SevenNet-0 (machine-learned potential) gives LaPtAs (I41md) a cell volume per atom of 23.0 Å^3/atom.